We ran ωB97M-V/SMD//B3LYP-D4 with no outer waters on aqueous [FeCl(H2O)5]⁺ (octahedral, quintet) and found that its Wiberg bond order from Fe to Cl is 0.35, its lowest Wiberg bond order from Fe to water is 0.13 and its highest Wiberg bond order from Fe to water is 0.15. We ran ωB97M-V/SMD//B3LYP-D4 with no outer waters on [FeCl2(H2O)4]⁺(aq) (octahedral, sextet) and found that its Wiberg bond order from Fe to Cl is 0.58, its lowest Wiberg bond order from Fe to water is 0.17 and its highest Wiberg bond order from Fe to water is 0.22.